Simulation summary

Ca2Pt3In (20-25) (R-3m, #166)
functional: PBEsol
work function: 3.43 eV